Boltzmann equation in r²SCAN+rVV10 gives PbSn2GeTe4 (space group Pm) a share of the lattice thermal conductivity that is tunnelling between modes at 300 K by the Boltzmann equation in r2SCAN of 7.38 %, a ratio of the best direction's lattice thermal conductivity to the worst's at 300 K by the Boltzmann equation in r2SCAN of 4.10, a lattice thermal conductivity in its worst direction at 300 K by the Boltzmann equation in r2SCAN of 0.39 W/(m K), a mean width of the phonons, as a share of their frequency, at 300 K by the Boltzmann equation in r2SCAN of 2.39 % and a mean lattice thermal conductivity at 300 K by the Boltzmann equation in r2SCAN of 1.01 W/(m K).